| crystal | space group | case | functional | remark | result |
|---|---|---|---|---|---|
| LaPtSnSi | Cmcm | - | PET-OMat-S (machine-learned potential) | - | mean atomic volume 22.7 A^3/atom |
| MnP-type PdGe | Pnma | -3.6% biaxial strain in the (001) plane, other dimensions held | r²SCAN | - | mean nearest-neighbour (NN) spacing 2.451 angstrom; smallest first-neighbour distance of palladium 2.451 angstrom; distance from Pd to its farthest first-shell neighbor 2.918 angstrom |
| In2SnGeGa2S6 | Amm2 | - | HSE | - | computed band gap 0.00 eV |
| G-phase MnAl12 | - | - | r2SCAN-L | - | average DOS within approximately ±0.4 eV of the Fermi level 0.291 states/eV per atom |
| NiAs-type scandium monotelluride | - | +2.25% shear, axes [1-100] and [11-20] | MS2 | doubtful | average v_F 3.115 10⁵ m/s |
| Ga6AsP5 | C222 | - | DFT-LDA | - | computed minimum direct band gap 1.388 eV |
| GeSi5N8 | F-43m | - | AM05 | - | ΔE_f -0.92 eV per atom |
| CsInVCl6 | P312 | up-down-up-down spin configuration | DFT-LDA | - | maximum local spin moment 2.564 μB; total energy difference ΔE relative to the FM-initialised state 0.008 meV per V atom |
| BaSrSc2F10 | C2 | - | GGA-PBEsol | doubtful | average electron effective mass 6.16 m_0 |
| TiCoCu | I4mm | - | GGA-PBEsol | - | mass density 7.642 g/cm3; mean nearest-neighbour (NN) spacing 2.491 angstrom; lattice parameter a 3.036 angstrom; unit-cell parameter c 8.032 angstrom; minimum nearest-neighbour distance for Cu 2.549 angstrom |
| Ca2PtNiO6 | R-3 | - | mBEEF | - | computed band gap 0.29 eV |
| zirconium disulfide | P6_3mc | (0001) plane strained biaxially by +1%, remaining dimensions unchanged | r2SCAN+D3(BJ) | - | orientationally averaged effective hole mass (harmonic average) 0.877 m_0; strain energy 2.254 meV atom⁻¹; average in-plane stress (tensile positive) 1.644 GPa |
| strontium metaniobate | Pbcn | - | r²SCAN | doubtful | orientationally averaged effective hole mass (harmonic average) 2.820 m_0 |
| RuNi2Si4 | R-3m | - | HSE | - | mean atomic volume 13.2 A^3/atom |
| Y6As2Sb3Bi | C2/m | -0.5% equibiaxial strain in (001) | PET-OMAD-S (machine-learned potential) | - | mean atomic volume 27.0 A^3/atom |
| Ir2AgRu4 | Imm2 | - | GGA-PBEsol | - | mean atomic volume 14.0 A^3/atom |
| C4H8N2S3 | P2_1 | under 3 GPa pressure | evGW@r2SCAN | - | computed minimum direct band gap 3.755 eV |
| Pt3SeS3Te2 | P3m1 | P3m1 atomic arrangement with 0% mixed pairs | r2SCAN+D3(BJ) | - | mean atomic volume 20.7 A^3/atom |
| BTe | Fmm2 | +2.25% shear, axes [010] and [100] | HSE06+BSE | - | ground-state direct-exciton binding energy 0.315 eV; n_BSE(589 nm) 3.337 |
| Cu4CdAl | C2/m | - | GGA-PBEsol | - | minimum optical phonon frequency ω_min at the Γ point (imaginary modes negative) 54.13 cm⁻¹ |
| NaAuC2 | P4/mmm | -1% biaxial strain in the (001) plane | HSE | - | mean atomic volume 18.4 A^3/atom |
| K4IrS4 | C2/m | - | GGA-PBEsol | not the ground state | avg. 1NN shell distance (K site) 3.530 angstrom |
| PbCr2O5 | P2_1/m | - | HSEsol | not the ground state | magnetic moment 0.00 μ_B/atom |
| Pd6NiAu | P4/mmm | AFM, alternating (110) planes | r²SCAN | - | average DOS within approximately ±0.4 eV of the Fermi level 1.295 states/eV per atom; maximum local spin moment 1.077 μB; E − E(FM start) 103.4 meV per Ni atom |